Compound	Symmetry	Case	Method	Remark	Result
wurtzite BeO	P6_3mc	S_i migration, path: the lowest for long-range travel, charge -2	HSE06	not checked against measurements	lowest eigenvalue of the saddle-point elastic dipole tensor relative to the orientation-averaged ground state (positive for lattice expansion) -10.2 eV; middle principal value of the elastic dipole difference between the transition state and the orientational average of the ground state, positive for expansion -4.0 eV; maximum eigenvalue of the elastic dipole difference P_saddle − ⟨P_gs⟩, with ⟨ ⟩ the average over orientations (positive = expansive) 25.8 eV
ZnInGaO4	R3m	Be on Ga's site, ordered model, charge +1, no free-carrier scattering, 1e20 defects/cm³	r²SCAN + T-matrix and Boltzmann transport	this method missed its lab check on dopants that give free carriers; the real, disordered material conducts heat much less well	average phonon-defect scattering rate at 0.5 THz due to the mass difference only 0.0044 ns⁻¹; average phonon-defect scattering rate at 1 THz due to the mass difference only 0.068 ns⁻¹; average phonon-defect scattering rate at 1.5 THz due to the mass difference only 0.36 ns⁻¹; average phonon-defect scattering rate at 2 THz due to the mass difference only 0.86 ns⁻¹; average phonon-defect scattering rate at 3 THz due to the mass difference only 1.4 ns⁻¹; average phonon-defect scattering rate at 4 THz due to the mass difference only 3.7 ns⁻¹
InF3 + CH3SH → In(CH3S)F2 + HF (gas-phase protonolysis)	-	-	r²SCAN-D4//ωB97X-D3(BJ)	the same calculation in ωB97M-V missed its lab check on activation energies; the saddle lies below the separated products	Δ‡H at 298 K (singlet PES, referenced to separated reactants) -84.0 kJ/mol
amorphous mixed oxide of indium, gallium and zinc in the atomic proportions 1:4:1	-	metal with the most spin at an O vacancy holding one H (charge 0; with one electron trapped on metals)	HSE06 on r²SCAN geometries	not checked against measurements; a learned potential made the glass; this method's Ga and In couplings were 30 to 70% too small in two measured radicals; the isotropic part lacks core polarization; such forms are almost never the stable ones; some sites may ionize in a larger cell; some sites have a separate and much higher structure than the next lower charge's	average Fermi contact coupling A_iso of ⁶⁹Ga over the 17 sites where that is Ga 2511 MHz; lowest isotropic ⁶⁹Ga hyperfine coupling constant among 17 sites where that is Ga 1143 MHz; highest ⁶⁹Ga Fermi-contact hyperfine coupling across 17 sites where that is Ga 4409 MHz; spread (1σ) of the ⁶⁹Ga Fermi contact coupling constant over 17 sites where that is Ga 914 MHz; isotropic ⁶⁹Ga hyperfine coupling (mean over the 10 sites where it's bonded to 3 O) 2471 MHz; isotropic ⁶⁹Ga hyperfine coupling (mean over the 3 sites where it's bonded to 3 O and 1 H) 2373 MHz
CH3OH* → CH3O* + H* on acac-precovered Rh(111) (1.3 acac/nm²)	-	1.57 nm² cell, acac: acetylacetonate	harmonic transition-state theory on optB88-vdW//rev-vdW-DF2	the same calculation in rev-vdW-DF2 missed its lab check on clean surfaces' barriers	200 °C forward rate constant, log10(k/s⁻¹) 5.0; 300 °C forward rate constant, log10(k/s⁻¹) 6.4; 400 °C forward rate constant, log10(k/s⁻¹) 7.5; log10 of the reverse reaction rate per site in s⁻¹ at unit coverages and 300 °C 6.0
α-quartz SiO2	P3221	P on Si's site next to a vacancy of Si, in its lowest form at each charge	HSE06	depends on the cell's size; the supercell may bias an open shell's anisotropy; not checked against measurements	∂E^f/∂ε_biax, (001) plane, tensile ε > 0, q = +1, E_F = VBM 19 meV/%; lowest slope of formation energy vs. tensile strain among defect orientations, uniaxial stress along [100], charge +1, Fermi level at the valence band maximum -57 meV/%; max. dE_f/dε over orientations (uniaxial stress ∥ [100], tensile ε > 0, q = +1, E_F = E_VBM) 82 meV/%
bare AlN(10-10)	-	Cl atom (bonded to Cl) of intact adsorbed Cl2, coverage 1.08 per nm²	PBEsol ΔSCF on r²SCAN+rVV10 geometries	not checked against measurements; at best metastable, as a reacted form is lower	Cl 2p3/2 binding energy minus that of Cl bonded to Cl in gaseous Cl2 -5.52 eV
amorphous In-Zn oxide (In:Zn = 2:1)	-	Zn atom (bonded to 4 O; 3.92 Å from the defect) at an O vacancy (charge 0; the missing O was bonded to 3 In and 1 Zn; nearest metals In at 1.7 Å, In at 2.2 Å, Zn at 2.3 Å, In at 2.7 Å and Zn at 3.4 Å)	r2SCAN	not checked against measurements; a learned potential made the glass; it may ionize in a larger cell; with the core hole its sign may differ	initial-state Zn 1s core-level shift (CLS) from the mean Zn binding energy in the defect-free film 0.01 eV; initial-state contribution to the Zn 1s binding energy shift, referenced to the same atom with no defect present -0.11 eV